First-principles data

| crystal | space group | theory | B0 [GPa] |
|---|---|---|---|
| potassium scandium pyrophosphate | R3 | r2SCAN | 52 |